Simulation summary

crystal  space group  case  method  result
Hf2CoPtSi4  Pm  +4.5% biaxial strain in the (001) plane  DFT (LDA)  longest Hf bond length in the first coordination shell 3.249 angstrom; strain perpendicular to the (001) plane -4.059 %
Pb3HfNb2O9 (lead hafnium niobium oxide)  Cmmm  ε_biax = -1.2% in the (001) plane  DFT (r2SCAN)  longest Hf bond length in the first coordination shell 2.055 angstrom; strain perpendicular to the (001) plane 0.790 %
HfTi2 intermetallic  C2/m  -2.4% [001] uniaxial strain  DFT-PBE  longest Hf bond length in the first coordination shell 3.116 angstrom; average transverse strain 0.777 %
HfTi2NbSi8 (hafnium titanium niobium silicide)  Amm2  ε_biax = +3% in the (001) plane  DFT-PBEsol  longest Hf bond length in the first coordination shell 2.876 angstrom; strain perpendicular to the (001) plane -2.289 %